LDA on r2SCAN+rVV10 geometries gives a freestanding HfO2 membrane with (001) faces and 6 cation layers, derived from the tetragonal P42/nmc polymorph (planes indexed using lattice constants 3.6, 3.6, 5.2 Å, after adsorption of 2 H2O on each face of the 25 Å² cell) (remark: not checked against measurements; the film left that phase as it relaxed, and what it became depends on the search; sensitive to the arrangement of H) a size of the vacuum-level shift from one face to the other of 0.83 eV.
r2SCAN+rVV10 predicts that an antipolar o-ZrO2 (100) film (Pbca, freestanding, 6 cation layers thick) (planes indexed using lattice constants 10.1, 5.3, 5.1 Å, after adsorption of 2 NH3 on each face of the 27 Å² cell) (remark: not checked against measurements; sensitive to the arrangement of H) has a size of the vacuum-level shift from one face to the other of 0.00 eV and an ionisation energy minus that of the adsorbate-free film (taken from the bulk valence band edge, mean of both sides) of -3.12 eV.